{"compound": "amorphous HfO2 on single-layer MoS2", "system": "O atom (bonded to 1 H at 0.97 Å and 2 Hf at 2.10 to 2.17 Å; bonded to the added H; 1.1 Å into the amorphous HfO2 from the interface) at Cl on S's site with added H (charge +1; spin moment 1 μB; 0.6 Å into the monolayer MoS2 from the interface) in a stack", "method": "PBEsol ΔSCF on HSE06+D3(BJ) geometries", "remark": "atoms' shifts narrowly missed their lab check; one small model of the interface", "contribution of initial-state effects to the oxygen 1s XPS shift compared with the same atom without the defect [eV]": 1.68, "core-hole screening contribution to the O 1s shift with respect to the same atom in the absence of the defect [eV]": 0.73}
{"compound": "hexagonal GeO2", "system": "germanium vacancy defect next to substitutional fluorine on the oxygen site, charge -1, atom: O with 1 O at 1.48 Å and 1 Ge at 1.82 Å, part of the defect", "method": "r2SCAN ΔSCF", "remark": "such values missed their lab check", "initial-state term of ΔE_B(O 1s) (defective minus perfect crystal) [eV]": 0.81}
{"compound": "(0001)-oriented hexagonal La2O3 with a hydroxylated surface carrying 10.0 OH sites per nm²", "system": "surface O atom (bonded to H and 3 La, and to Hf of the adsorbate; donating an H bond to O; 0.1 Å below the adsorbate-free surface's top heavy atom) beside the adsorbed product of the step O-Hf(NMe2)3* + H2O → O-Hf(NMe2)2(OH)* + HNMe2 (earlier: Hf(NMe2)4 binds at O-H and loses NMe2 as HNMe2), coverage 0.83 × 10¹⁴ cm⁻²", "method": "r2SCAN ΔSCF on r2SCAN+rVV10 geometries", "remark": "its lab check passed, but had no case like this; one of several forms of this termination; the surface is metastable, as it has a lower form; the substrate's O line converged slowly; the product may have lower forms", "ΔBE_initial(O 1s) vs. substrate peak [eV]": 0.95}
{"compound": "(10-10) face of beta-Si3N4 bearing 4.5 NH2 and 4.5 NH species per square nanometre", "system": "O atom (in CHO2; bonded to C; accepting an H bond from N) of the adsorbed product of the step NH2* + HCOOH → O2CH* + NH3, coverage 0.76 × 10¹⁴ cm⁻²", "method": "r2SCAN ΔSCF on r2SCAN+rVV10 geometries", "remark": "not checked against measurements; the product may have lower forms", "O 1s CLS in the initial-state approximation, relative to O bonded to C in isolated HCOOH molecules [eV]": -0.55}
{"compound": "aminated monoclinic HfO2(001) slab with 3.8 NH2 and 3.8 OH per nm², both in bridge sites", "system": "O atom (bonded to C) of intact adsorbed CO, coverage 0.95 × 10¹⁴ cm⁻²", "method": "r2SCAN ΔSCF on r2SCAN+rVV10 geometries", "remark": "its lab check passed, but had no case like this; the surface is metastable, as it has a lower form", "ΔBE_initial(O 1s) vs. substrate peak [eV]": 3.93}
{"compound": "hydroxylated β-Ga2O3(010), with 5.8 terminal OH and 5.8 bridging OH per nm²", "system": "O atom (in C4H10GaO3; bonded to C and O) of the adsorbed product of the step O-GaEt2* + O3 → O-GaEt(CH2CH2-OOOH)* (earlier: GaEt3 binds at O-H and loses Et as C2H6), coverage 0.73 per nm²", "method": "r2SCAN ΔSCF on r2SCAN+rVV10 geometries", "remark": "not checked against measurements; the product may have lower forms", "O 1s XPS shift, initial-state part (ref. O bonded to O in O3 gas) [eV]": -0.90}